DFT results

We ran PET-MAD-S 1.6 (machine-learned potential) on AgCuIn2STe3 (space group Cm) and found that its VRH shear modulus G is 17.12 GPa, its isotropic Young's modulus in the Voigt–Reuss–Hill (VRH) scheme is 45.87 GPa, its maximum zone-centre phonon frequency ω_max of the modelled cell is 282.5 cm^-1, its ΔH_mix relative to AgCuIn2S4 (I-42m) and AgCuIn2Te4 (I-42m) is 15.84 meV/atom, its Voigt-Reuss-Hill Poisson ratio ν_VRH is 0.340 and its polycrystalline P-wave velocity is 3.505 km/s.
We ran PET-OMat-S (machine-learned potential) on Zr4NiS8 (space group C2/m) and found that its VRH shear modulus G is 25.83 GPa, its isotropic Young's modulus in the Voigt–Reuss–Hill (VRH) scheme is 66.72 GPa, its Voigt-Reuss-Hill Poisson ratio ν_VRH is 0.292, its polycrystalline P-wave velocity is 4.533 km/s, its transverse elastic wave velocity in the polycrystal is 2.458 km/s and its θ_D from the mean sound velocity is 299.2 K.
We ran DFT-PBEsol on F3GeK (space group P21/m) and found that its VRH shear modulus G is 8.00 GPa, its isotropic Young's modulus in the Voigt–Reuss–Hill (VRH) scheme is 20.15 GPa, its Voigt-Reuss-Hill Poisson ratio ν_VRH is 0.259, its polycrystalline P-wave velocity is 2.824 km/s and its transverse elastic wave velocity in the polycrystal is 1.611 km/s.
When Hf4SiP (space group P4/mcc) is calculated with PET-OMAD-S (machine-learned potential), the VRH shear modulus G is 79.51 GPa, the isotropic Young's modulus in the Voigt–Reuss–Hill (VRH) scheme is 198.2 GPa, the elastic stiffness coefficient c11 is 232.7 GPa, the elastic stiffness coefficient c12 is 85.29 GPa, the elastic stiffness coefficient c13 is 85.87 GPa and the elastic stiffness coefficient c33 is 195.0 GPa.
When AuBa2FO2 (space group R-3m) is calculated with DFT-r2SCAN, the VRH shear modulus G is 11.41 GPa, the isotropic Young's modulus in the Voigt–Reuss–Hill (VRH) scheme is 31.64 GPa, the elastic stiffness coefficient c11 is 83.36 GPa, the elastic stiffness coefficient c12 is 56.94 GPa, the elastic stiffness coefficient c13 is 40.98 GPa and the elastic stiffness coefficient c33 is 39.02 GPa.
When Al2Co3Si (space group P4/mmm) is calculated with MACE-MPA-0 (machine-learned potential), the VRH shear modulus G is 102.7 GPa, the isotropic Young's modulus in the Voigt–Reuss–Hill (VRH) scheme is 263.9 GPa, the elastic stiffness coefficient c11 is 307.0 GPa, the elastic stiffness coefficient c12 is 160.6 GPa, the elastic stiffness coefficient c13 is 159.2 GPa and the elastic stiffness coefficient c33 is 268.7 GPa.
When Mg2S5Zn3 (space group C2) is calculated with DFT-HSE06, the VRH shear modulus G is 27.69 GPa, the isotropic Young's modulus in the Voigt–Reuss–Hill (VRH) scheme is 73.18 GPa, the Voigt-Reuss-Hill Poisson ratio ν_VRH is 0.321, the polycrystalline P-wave velocity is 5.735 km/s, the transverse elastic wave velocity in the polycrystal is 2.943 km/s and the θ_D from the mean sound velocity is 355.5 K.
When Co3IrSb4P4 (space group P1) is calculated with PET-OMat-S+D3(BJ) (machine-learned potential), the VRH shear modulus G is 89.44 GPa, the isotropic Young's modulus in the Voigt–Reuss–Hill (VRH) scheme is 222.2 GPa, the maximum zone-centre phonon frequency ω_max of the modelled cell is 454.4 cm^-1, the ΔH_mix relative to IrSbP (P21/c) and CoSbP (P21/c) is 17.57 meV/atom, the Voigt-Reuss-Hill Poisson ratio ν_VRH is 0.242 and the polycrystalline P-wave velocity is 5.669 km/s.
We ran DFT-PBEsol on BaCd2Cs2Se4 (space group C2/m) and found that its VRH shear modulus G is 11.92 GPa, its isotropic Young's modulus in the Voigt–Reuss–Hill (VRH) scheme is 29.91 GPa, its Voigt-Reuss-Hill Poisson ratio ν_VRH is 0.254, its polycrystalline P-wave velocity is 2.661 km/s and its transverse elastic wave velocity in the polycrystal is 1.528 km/s.
We ran PET-OMat-S (machine-learned potential) on InMgPt (space group F-43m) and found that its VRH shear modulus G is 16.55 GPa, its isotropic Young's modulus in the Voigt–Reuss–Hill (VRH) scheme is 46.48 GPa, its elastic stiffness coefficient c11 is 107.4 GPa, its elastic stiffness coefficient c12 is 67.21 GPa, its elastic stiffness coefficient c44 is 14.55 GPa and its Voigt-Reuss-Hill Poisson ratio ν_VRH is 0.404.
When N8NbTa3Zn2 (space group R-3m) is calculated with MACE-MPA-0 (machine-learned potential), the VRH shear modulus G is 90.36 GPa, the isotropic Young's modulus in the Voigt–Reuss–Hill (VRH) scheme is 233.0 GPa, the maximum zone-centre phonon frequency ω_max of the modelled cell is 658.9 cm^-1, the Voigt-Reuss-Hill Poisson ratio ν_VRH is 0.289, the polycrystalline P-wave velocity is 5.932 km/s and the transverse elastic wave velocity in the polycrystal is 3.230 km/s.
When GeSiSn3 (space group R3m) is calculated with PET-OMAD-S (machine-learned potential), the VRH shear modulus G is 22.52 GPa, the isotropic Young's modulus in the Voigt–Reuss–Hill (VRH) scheme is 58.59 GPa, the elastic stiffness coefficient c11 is 82.89 GPa, the elastic stiffness coefficient c12 is 32.91 GPa, the elastic stiffness coefficient c13 is 29.50 GPa and the elastic stiffness coefficient c33 is 91.87 GPa.
When Ir4LiNa3Sn4Ti4 (space group P-43m) is calculated with MACE-MPA-0 (machine-learned potential), the VRH shear modulus G is 48.18 GPa, the isotropic Young's modulus in the Voigt–Reuss–Hill (VRH) scheme is 129.0 GPa, the maximum zone-centre phonon frequency ω_max of the modelled cell is 380.8 cm^-1, the ΔH_mix relative to LiTiIrSn (F-43m) and NaTiIrSn (F-43m) is 5.696 meV/atom, the Voigt-Reuss-Hill Poisson ratio ν_VRH is 0.338 and the polycrystalline P-wave velocity is 4.569 km/s.
When AgAsLi2S4 (space group I-42m) is calculated with PET-MAD-S 1.6 (machine-learned potential), the VRH shear modulus G is 14.52 GPa, the isotropic Young's modulus in the Voigt–Reuss–Hill (VRH) scheme is 38.80 GPa, the elastic stiffness coefficient c11 is 54.79 GPa, the elastic stiffness coefficient c12 is 38.95 GPa, the elastic stiffness coefficient c13 is 32.18 GPa and the elastic stiffness coefficient c33 is 44.22 GPa.
We ran DFT-PBEsol on Cs2Rh2S3Se (space group Cm) and found that its VRH shear modulus G is 36.25 GPa, its isotropic Young's modulus in the Voigt–Reuss–Hill (VRH) scheme is 92.19 GPa, its maximum zone-centre phonon frequency ω_max of the modelled cell is 324.2 cm^-1, its ΔH_mix relative to CsRhSe2 (R-3m) and CsRhS2 (R-3m) is 7.117 meV/atom, its Voigt-Reuss-Hill Poisson ratio ν_VRH is 0.272 and its polycrystalline P-wave velocity is 4.380 km/s.
When CoFe2Ni3 (space group Cmmm) is calculated with MACE-MPA-0 (machine-learned potential), the VRH shear modulus G is 95.44 GPa, the isotropic Young's modulus in the Voigt–Reuss–Hill (VRH) scheme is 245.7 GPa, the Voigt-Reuss-Hill Poisson ratio ν_VRH is 0.287, the polycrystalline P-wave velocity is 6.134 km/s, the transverse elastic wave velocity in the polycrystal is 3.353 km/s and the θ_D from the mean sound velocity is 496.1 K.